Calculated properties

r2SCAN meta-GGA predicts that neutral Ni(Hf) in Ge4HfNi2Ti (space group P4mm, No. 99) (32-atom cell) has a mean outward relaxation of the nearest neighbours around the defect of -0.027 Å and a largest host-atom relaxation distance of 0.089 Å.
GGA-PBEsol gives neutral V(Bi) in AuBiCs2 (space group Cmcm, No. 63) (32-atom cell) a mean outward relaxation of the nearest neighbours around the defect of -0.458 Å and a largest host-atom relaxation distance of 0.523 Å.
GGA-PBEsol gives Cu2LiP2Y (10-10) (space group P-3m1, No. 164) (6.8 Å film) a workfunction of 4.56 eV.
TPSS gives Br5RbSTaTl (space group Imm2, No. 44) (remark: doubtful: it includes the strain energy of another functional's geometry) an enthalpy of mixing ΔH_mix from the I4mm end members Tl2TaSBr5 and Rb2TaSBr5 of 2.139 meV/atom.
HSE06 hybrid DFT predicts that Co2SnZr2 (100) (space group P4/mbm, No. 127) (7.1 Å film) (remark: doubtful: it includes the strain energy of another functional's geometry) has a γ_surf of 1.93 J/m².
r2SCAN meta-GGA gives HfMoN2 (space group P-6m2) a density of states within about 0.4 eV of the Fermi energy of 0.421 states/eV per atom.
HSE06 hybrid DFT gives In(Sn) in BrFOSn2 (space group C2/m, No. 12) (1 in 12) a total magnetization of the cell of 1 μ_B and a maximum site-projected spin moment of 0.192 μ_B.
r2SCAN meta-GGA gives CrPPd (10-10) (space group P-62m, No. 189) (21.9 Å film) a calculated Eg of 0.00 eV.
PET-OMat-S+D3(BJ) (machine-learned potential) gives Cd2HgMgTe6Zn2 (space group Cm, No. 8) a formation energy per atom of -0.38 eV/atom.
r2SCAN meta-GGA predicts that Ga(Fe) in FeLa2LiO6 (space group R-3, No. 148) (1 in 4) (remark: not the ground state) has an a-axis lattice constant of 5.502 Å, a lattice parameter c of 13.01 Å, a ⟨dNN⟩ (dopant site, 6-fold coordination) of 1.944 Å and a ΔV/V (per-atom volumes) of 1.418 %.
r2SCAN meta-GGA gives the (101) surface of NiCuIn4 (space group P4/mmm) (3.6 Å film) a calculated Eg of 0.00 eV.
HSE06 hybrid DFT gives rocksalt neptunium monoselenide (110) (6.0 Å film) a workfunction of 2.84 eV.
GGA-PBEsol gives a neutral B interstitial in Ba3Sr3AgZn2 (space group P31m) (27-atom cell) a density of states within about 0.4 eV of the Fermi energy of 1.095 states/eV per atom.
DFT-LDA predicts that Cl5InLa4 (space group P-1, No. 2) has a density of states within about 0.4 eV of the Fermi energy of 0.478 states/eV per atom.
r2SCAN meta-GGA gives GdNi2O4 (space group I41/a) a density of states within about 0.4 eV of the Fermi energy of 0.387 states/eV per atom, a degree of spin polarisation around EF of -53.99 % and a maximum site-projected spin moment of 6.749 μ_B.
r2SCAN meta-GGA gives Sb(As) in As2CaNi2Y (space group P-3m1, No. 164) (5.56% Sb) an a-axis lattice constant of 4.024 Å, a lattice parameter c of 8.080 Å, a ⟨dNN⟩ (dopant site, 3-fold coordination) of 2.452 Å and a ΔV/V (per-atom volumes) of 0.928 %.